Simulation summary

Ti(CH₃)Cl₃* + Al* → Ti(CH₃)Cl₂* + AlCl* on Al-terminated Al₃Ti(110) with an Al precoverage of 17.1 per nm², in-plane cell area 1.4 nm² / harmonic transition-state theory on r2SCAN+rVV10//rev-vdW-DF2 (remark: the same calculation in rev-vdW-DF2 missed its lab check on clean surfaces' barriers; the surface itself rearranges; the layer rearranges into a higher form than its reference, and a lower one may exist; the program warned about an electronic state; the barrier may be too low, as DFT didn't follow the whole path; DFT didn't follow the whole path; may be too fast, as any rise to the separated fragments isn't counted) / log₁₀(k_1/s⁻¹), forward step, per site with θ = 1 for each adsorbed reactant, T = 200 °C: 13.0 / log₁₀(k_1/s⁻¹), forward step, per site with θ = 1 for each adsorbed reactant, T = 300 °C: 13.1 / log₁₀(k_1/s⁻¹), forward step, per site with θ = 1 for each adsorbed reactant, T = 400 °C: 13.0
bilayer of WSiGeN4 (N-Si-N-W-N-Ge-N from the bottom) on MoSi2N4 in AbBcBbA BaAcAaB stacking, stacking written from the bottom layer up, anion sites capitalized, lattice mismatch fully accommodated by strain / optB86b-vdW (remark: not checked against measurements) / energy of the valence band top measured from the vacuum level above: -5.792 eV / E_CBM w.r.t. the vacuum above the top surface: -4.449 eV
4H-carborundum, osmium substitutional on silicon, 4H polytype, charge +1, spin 1/2, on the quasi-cubic site of Si, about Cs symmetry, nucleus: Si with 4 C at 1.88 to 1.90 Å, 3.15 Å from the atom with the most spin / r2SCAN on HSE06 geometries / spin density integrated over the atom's Voronoi cell: -0.001 electrons
(001)-oriented polar orthorhombic HfO₂ (space group Pca2_1) between short-circuited tungsten-terminated WN(0001) electrodes, 8 cation layers thick, NiAs-type WN strained to match the film, abrupt interfaces, single domain, polarization referenced to cubic fluorite / RPBE on r2SCAN+rVV10 geometries (remark: not checked against measurements; the electrode is strained by up to 6.7%) / out-of-plane electric field in the film (negative when opposite to the polarization): 2.8 MV/cm
hexagonal Ta₂AlC [P6₃/mmc], iridium substitutional on carbon / PBEsol on r2SCAN geometries (remark: not checked against measurements) / Ir impurity formation energy, referenced to bulk Ir and diamond: 6.91 eV
amorphous GaZnO_x (Ga/Zn = 1/2), O atom (bonded to 4 Zn; 3.19 Å from the defect) at an O vacancy (charge 0; the missing O was bonded to 1 Ga and 2 Zn; nearest metals Ga at 1.5 Å, Zn at 1.5 Å, Zn at 1.9 Å, Ga at 3.0 Å and Zn at 3.3 Å) / LAK on r2SCAN geometries (remark: such values missed their lab check; a learned potential made the glass) / ¹⁷O QCC (C_Q): 0.47 MHz
substitutional Bi on the W site in amorphous W₂C, site-averaged / r²SCAN (remark: not checked against measurements; a learned potential made the glass) / E_f of the substitutional defect relative to bulk Bi and bulk W: 3.47 eV
amorphous InZnO_x (In/Zn = 1/3), O atom (bonded to 3 In at 2.06 to 2.12 Å), defect-free, melt-quenched sample 7 / HSE06 on r2SCAN geometries (remark: such values missed their lab check; a learned potential made the glass) / ¹⁷O QCC (C_Q): 4.90 MHz